First-principles data

With r²SCAN+rVV10, we obtain for tetragonal AlInP<sub>2</sub>(100) [zincblende (110)] on top of tetragonal AlInAs<sub>2</sub>(112) [zincblende (110)], coincidence cell 3 (remark: not checked against measurements) a VBO (AlInP<sub>2</sub> relative to AlInAs<sub>2</sub>) of -0.48 eV and a CBO (AlInP<sub>2</sub> relative to AlInAs<sub>2</sub>) of 0.19 eV. Calculations on Nb3Al on amorphous ZrO2 with r2SCAN (remark: a learned potential made the glass; this method failed a lab check: effective work function on HfO₂) yield an effective workfunction Φ<sub>eff</sub> of 3.771 eV. With r²SCAN+rVV10 with HSE06 band edges, we obtain for Au(001) on TiO2(110) (brookite structure) an n-SBH of 0.51 eV. As measured, Au on TiO2 has a Schottky barrier for electrons of 1.1 eV (approximate). With r²SCAN with HSE06 band edges, we obtain for VNi2Ga on Ge(110) (remark: this method failed its lab check) an n-SBH of 0.39 eV and a p-SBH of 0.27 eV. With r2SCAN, we obtain for a MoSr/a-ZrO<sub>2</sub> gate stack (remark: a learned potential made the glass) a vacuum work function of the electrode cleaved from the insulator of 2.811 eV and an ideal work of separation with unrelaxed surfaces of 2.805 J/m2. With r²SCAN+rVV10 with HSE06 band edges, we obtain for cubic ScN(100) on top of cubic Ag<sub>2</sub>MoO<sub>4</sub>(110) a VBO (ScN relative to Ag<sub>2</sub>MoO<sub>4</sub>) of 1.38 eV and a CBO (ScN relative to Ag<sub>2</sub>MoO<sub>4</sub>) of -1.19 eV. Calculations on crystalline Ti3Al on amorphous ZrO2 with 2 O/nm² between them with r2SCAN (remark: a learned potential made the glass) yield a vacuum work function of the electrode cleaved from the insulator of 4.152 eV and an ideal work of separation with unrelaxed surfaces of 4.532 J/m2. Calculations on Se_Ge or Se_Si substitutional defect at the CoSi<sub>2</sub>(001)/Si<sub>0.5</sub>Ge<sub>0.5</sub>(001) interface (at a coverage of 1.62 × 10¹⁴ atoms cm⁻²) with HSE06 (remark: the contact is strongly strained; a lone dopant may differ; an idealized interface; the same calculation in r2SCAN failed its lab check) yield a substitutional impurity energy on the germanium site in the bulk region of Si<sub>0.5</sub>Ge<sub>0.5</sub>, referenced to the principal interface site of 1.49 eV, a site energy for Si-site substitution in the third atomic plane of Si<sub>0.5</sub>Ge<sub>0.5</sub> (referenced to the main interfacial site) of 1.09 eV, a site energy w.r.t. the main interface site (substituting for Si, 1st CoSi<sub>2</sub> atomic layer) of 0.00 eV and a substitutional impurity energy on the silicon site in the bulk region of CoSi<sub>2</sub>, referenced to the principal interface site of 0.82 eV. With r²SCAN+rVV10, we obtain for a hexagonal Co (0001)/LiCoO2 (0001) stack (remark: this method failed a lab check: work of separation) an interfacial work of separation of 0.83 J/m2. Calculations on single-layer MoSSe (Se side down) supported on In(001) with r²SCAN+rVV10 with HSE06 band edges (remark: this method failed a lab check: a barrier's change between two contacts, against spectra) yield an n-SBH of 0.664 eV and a p-SBH of 1.283 eV. Calculations on Ni3Ge on ZnSe(110) with r²SCAN with HSE06 band edges (remark: this method failed its lab check) yield an n-SBH of 0.70 eV and a p-SBH of 1.59 eV. Calculations on orthorhombic WP<sub>2</sub>(010)/tetragonal MgSiAs<sub>2</sub>(100) with r²SCAN+rVV10 (remark: this method failed a lab check: work of separation) yield an interfacial work of separation of 1.34 J/m2. With r²SCAN with HSE06 band edges, we obtain for Sc3CoC4 on O-terminated diamond(001) (remark: this method failed its lab check) an n-SBH of 3.83 eV and a p-SBH of 1.46 eV. Calculations on a crystalline Ir<sub>3</sub>Zn/a-HfO<sub>2</sub> gate stack, with 2 interfacial O atoms per nm² with r2SCAN (remark: a learned potential made the glass) yield a vacuum work function of the electrode cleaved from the insulator of 5.677 eV and an ideal work of separation with unrelaxed surfaces of 1.741 J/m2. With r²SCAN+rVV10, we obtain for Ti<sub>2</sub>N(101) covered by TiAl(101) an interfacial work of separation of 3.14 J/m2, a work of adhesion (lesser of the work of separation and twice the metal surface energy) of 3.14 J/m2, a Young–Dupré contact angle of 58 degrees and an equilibrium interfacial distance d<sub>0</sub> of 1.99 angstrom. Calculations on tetragonal InGaP<sub>2</sub>(112) [zincblende (110)] on top of cubic Si(110), coincidence cell 2 with r²SCAN+rVV10 with HSE06 band edges (remark: not checked against measurements) yield a VBO (InGaP<sub>2</sub> relative to Si) of -0.19 eV and a CBO (InGaP<sub>2</sub> relative to Si) of 0.47 eV. With r²SCAN+rVV10 with HSE06 band edges, we obtain for the cubic NiMnSb(110)/monoclinic ScAl<sub>3</sub>N<sub>4</sub>(010) [wurtzite (11-20)] contact (remark: this method failed a lab check: a barrier's change between two metals on one substrate) an n-SBH of 2.52 eV and a p-SBH of 2.52 eV. Calculations on I4/mmm Y2BiO2(101) on P4/mmm K2PdCl4(100) with r²SCAN+rVV10 with HSE06 band edges (remark: this method failed a lab check: a barrier's change between two metals on one substrate) yield an n-SBH of 0.83 eV and a p-SBH of 2.22 eV. Calculations on Si→In substitution at the MoSi<sub>2</sub>(110)/Si(111) junction interface (at a coverage of 0.49 × 10¹⁴ atoms cm⁻²) with r2SCAN (remark: an idealized interface; this method failed its lab check) yield an n-SBH shift relative to the undoped interface of 0.01 eV. Calculations on orthorhombic Y<sub>3</sub>TaO<sub>7</sub>(100)/cubic ScNiSb(110) with r²SCAN+rVV10 yield an interfacial work of separation of 1.31 J/m2, a minimum interfacial distance of 1.94 angstrom and an interfacial dipole of -2.16 eV. Calculations on cubic GaSb(110) on top of tetragonal CuInTe<sub>2</sub>(110) with r²SCAN+rVV10 with dielectric-dependent hybrid r²SCAN band edges yield a VBO (GaSb relative to CuInTe<sub>2</sub>) of 0.25 eV. With r²SCAN with HSE06 band edges, we obtain for a Ni<sub>3</sub>Mo/a-Al<sub>2</sub>O<sub>3</sub> gate stack (remark: a learned potential made the glass; doubtful) a p-SBH of 3.98 eV. With r²SCAN+rVV10, we obtain for R-3m PdCoO2(01-12) on I4/mmm CaO2(001) a minimum interfacial distance of 1.94 angstrom and an interfacial dipole of 0.89 eV. Calculations on cubic ZrIr<sub>3</sub>(110)/tetragonal CuGaS<sub>2</sub>(101) with r²SCAN+rVV10 yield a minimum interfacial distance of 2.31 angstrom and an interfacial dipole of -0.56 eV.